{"compound": "CsBaN3O6", "space_group": "R3", "method": "HSE06", "computed minimum direct energy gap [eV]": 4.502, "polycrystalline shear modulus in the Voigt-Reuss-Hill approximation [GPa]": 4.41, "VRH-averaged elastic modulus E [GPa]": 11.99, "elastic stiffness coefficient c11 [GPa]": 19.11, "elastic stiffness coefficient c12 [GPa]": 11.54, "elastic stiffness coefficient c13 [GPa]": 11.97}